[r2SCAN+rVV10] TiCl4 adsorbed on Pt(111)-(2×2)-O with 0.25 ML O in fcc hollows, molecular adsorption, coverage 0.94 nm⁻² (remark: the program warned about an electronic state; a bond of the surface opens): shortest bond from adsorbate Ti to surface Pt = 3.16 Å, shortest bond from adsorbate Cl to surface Pt = 2.39 Å, shortest bond from adsorbate Ti to surface O = 1.71 Å, largest change in Ti-Cl bond length on adsorption = 0.293 Å